First-principles data

## the gas-phase dissociative electron attachment e⁻ + TiCl3(NCO) → TiCl3⁻ + NCO
B2GP-PLYP-D3(BJ)//ωB97X-D3(BJ) results
remark: not checked against measurements
thermochemical threshold energy at 0 K: 2.31 eV

## Cl on O's site in amorphous Ga2O3, at an O site originally bonded to Ga at 1.86 Å, Ga at 1.94 Å, Ga at 2.05 Å, Ga at 2.08 Å, Fermi level at the conduction band minimum, against ½Cl2 and ½O2
DFT-r2SCAN results
remark: a learned potential made the glass; not checked against measurements; one site in one model; the ion has left its site, so it's more like an interstitial near a neutral vacancy; includes a lasting rearrangement of the glass
formation energy (charge -1): 3.21 eV

## an isolated pair of neutral P and Ga atoms, lowest electronic state found, positive if the Ga end is positive
scalar-relativistic r2SCAN results
dipole moment (1.8 Å apart): 1.20 D
dipole moment (2 Å apart): 1.62 D

## (21-30) 180° domain wall in wurtzite ZnSe, an IDB* with a kink every 2½ cells, whose step moves those kinks, at -3% biaxial strain across the polar axis
r2SCAN+rVV10 results
remark: this method missed its lab check
expansion across the wall: 9 pm

## amorphous ZrO2 on amorphous Al2O3, mean line of the regular O atoms inside the amorphous Al2O3 in a stack
HSE06 ΔSCF results
remark: one small model of the interface; includes this model's interface dipole
core-level O 1s binding energy (from the valence band maximum of amorphous ZrO2, calibrated to one measured line): 528.09 eV

## amorphous InGaZnO4 with 6.9 OH per nm², adsorbed product of the step O-H* + O-MoO2Cl* → (O)2MoO2* + HCl (earlier: MoO2Cl2 binds at O-H and loses Cl as HCl), coverage 0.86 per nm²
r2SCAN on r2SCAN+rVV10 geometries results
remark: one small patch, and a learned potential made the glass; the surface is metastable, as it has a lower form; the product may have lower forms
shift of the vacuum level by the adsorbate (relative to the adsorbate-free surface): 0.65 eV

## InP, diffusion of interstitial chlorine, path: the lowest for long-range travel, charge +1
DFT-PBEsol results
migration barrier: 0.98 eV

## organosilicate glass (SiCOH) with one methyl group to each Si (modelled as Si22C22O33H66), reaction Si-CH3 + NH3 → Si-NH2 + CH4 of one molecule with one Si-CH3 bond, at one 1.84 Å bond picked for a low transition state, with the attacked Si bonded to 3 O and 1 C, and the leaving C to 3 H and 1 Si at angles of 110°, 111° and 113° to the bond
PBE0-D3(BJ) on r2SCAN+rVV10 geometries results
remark: the glass is a bond-switching model
theoretical gap of the cell at Γ (before the molecule comes): 7.66 eV
theoretical gap of the cell at Γ (with the molecule beside it, before it reacts): 6.80 eV
theoretical gap of the cell at Γ (at the transition state): 5.38 eV
theoretical gap of the cell at Γ (in the product): 7.03 eV